Simulation summary

formula & symmetry & case & functional & remark & result \\
\hline
CoSi2 & Fm-3m, no. 225 & free-standing (110) slab, 1.13 nm thick,, d = 6 ML, current parallel to [1-10], T = 300 K & PBEsol on rescaled r2SCAN geometries & not checked against measurements & G_ball/W 9.60 G₀/nm; ballistic conductance normalised to cross-sectional area 0.660 ×10¹⁵ S/m²; conductance per unit cross section relative to bulk in the ballistic limit 0.821; conductivity relative to bulk at the same constant relaxation time 0.644 \\
Zr-O bond breaking by HF(aq) plus H3O⁺(aq) in ZrO2 modeled as a ZrF3-OZr(OH)3 cluster & - & 3 further explicit waters, etchant at 1 mol/L, its parts already together, a second alternative to the lowest path found, a path on which the metal first binds the new group & LC-ωPBE-D3(BJ)/SMD//B3LYP-D4 & this method missed its lab check; the metal has fewer neighbors than in many solids, so may react far more easily than its film; the metal may hold too few waters; ωB97M-V's barriers on metals are below measured ones; forms with a further bridge, which can be much lower, were left out & maximum Gibbs energy rise from the reactants or any minimum to a later transition state at 25 °C 64.5 kJ mol⁻¹ \\
gas-phase reaction AsCl2 → AsCl + Cl & - & - & PBE0-D3(BJ) & - & As-Cl bond distance to the departing ligand in the reactant complex 2.158 Å; Σ(Wiberg-Mayer bond orders) to the leaving ligand 1.02; relaxed force constant of the bond that breaks 240 N/m; total Bader charge of the departing ligand in the reactant complex -0.47 e; vertical electronic dissociation energy (unrelaxed fragments) 318 kJ mol⁻¹ \\
bimolecular gas-phase exchange TaBr5 + SiH2Cl2 → TaBr4Cl + SiH2BrCl & - & - & transition-state theory with Eckart tunneling on PBE0-D3(BJ)//ωB97X-D3(BJ) & not checked against measurements & log10(k∞/cm³ molecule⁻¹ s⁻¹) at 100 °C -23.7; log10(k∞/cm³ molecule⁻¹ s⁻¹) at 200 °C -21.9; log10(k∞/cm³ molecule⁻¹ s⁻¹) at 300 °C -20.7; log10(k∞/cm³ molecule⁻¹ s⁻¹) at 400 °C -19.8 \\
the first intermediate in the aqueous cleavage of the Si-N bond of SiH(OH)2-NHSiH3 (a cluster model of silicon nitride) by F⁻ & - & 3 further explicit waters, etchant at 1 mol/L, associative path; at this point: adduct & B3LYP-D4/C-PCM & - & length of the Si–N bond to the leaving group 1.754 Å; Si–F distance to the incoming group 1.785 Å; angle of the new bond relative to the bond to the leaving group 87 deg \\
reaction CH* → C* + H* on Si-terminated IrSi(011) (axes b < a < c) & - & - & RPBE//rev-vdW-DF2 & not checked against measurements & energy change of the surface reaction, each species adsorbed on its own 0.65 eV \\
gas-phase reaction TaCl4(OiPr) → TaCl4 + OiPr & - & - & r2SCAN-D4//PBE0-D3(BJ) & not checked against measurements & enthalpy of bond dissociation at 298 K 392.3 kJ mol⁻¹ \\
amorphous In-Ga-Zn-O (In:Ga:Zn = 4:1:1) & - & Ga atom (bonded to 4 O at 1.83 to 1.86 Å), pristine, quenched model 1 & r²SCAN & such values missed their lab check; a learned potential made the glass; the sign means little, as η is near 1 & ⁷¹Ga quadrupolar coupling constant C_Q -8.2 MHz; EFG asymmetry parameter η 0.95 \\